Crystal, Symmetry, Functional, Result
Ge2 Mn1 Ti1 Y1, No. 119, r2SCAN+SOC, magnetocrystalline anisotropy coefficient 0.16 MJ/m³; anisotropy energy E_ani 0.095 meV per magnetic atom
Co3 Mg2 Zn1, No. 166, r2SCAN+SOC, magnetocrystalline anisotropy coefficient 1.70 MJ/m³; anisotropy energy E_ani 0.29 meV per magnetic atom; magnetic anisotropy field HK 7.6 T; κ (magnetic hardness) 2.60; theoretical (BH)_max 63 kJ/m³
Mn1 Na2 S3, No. 12, r2SCAN+SOC, magnetocrystalline anisotropy coefficient 0.015 MJ/m³
F8 Gd1 Li2 Y1, No. 82, r2SCAN+SOC, magnetocrystalline anisotropy coefficient 0.090 MJ/m³; anisotropy energy E_ani 0.081 meV per magnetic atom
As1 Ca1 Co2 P1, No. 107, r2SCAN+SOC, magnetocrystalline anisotropy coefficient -0.30 MJ/m³; anisotropy energy E_ani -0.070 meV per magnetic atom
Cu1 O1 Se1 Sr1, No. 186, r2SCAN+SOC, magnetocrystalline anisotropy coefficient -0.090 MJ/m³; anisotropy energy E_ani -0.044 meV per magnetic atom
Fe9 Hf1 Zr2, No. 166, r2SCAN+SOC, magnetocrystalline anisotropy coefficient -0.65 MJ/m³
Ni12PtGa3, P4/mmm, r2SCAN+SOC, magnetocrystalline anisotropy coefficient -2.54 MJ/m³; anisotropy energy E_ani -0.22 meV per magnetic atom